A (11-20)-oriented surface of alpha-AgGaO2 (space group R-3m) (9.0 Å thick film) was studied in r²SCAN, where its ionization potential (IP) equals 5.39 eV.
A (111) surface slab of Mg2Si (about 15 Å thick, with calcium in place of the outermost magnesium) was studied in GGA-PBEsol, where its ionization potential (IP) equals 1.88 eV.
A (0001)-oriented surface of ilmenite-type MgSnO3 (9.4 Å thick film) was studied in HSE06@PBE, where its ionization potential (IP) equals 7.42 eV.
A two-dimensional (2D) nanosheet of CdPb2Br6 was studied in GGA-PBEsol, where its ionization potential (IP) equals 6.82 eV.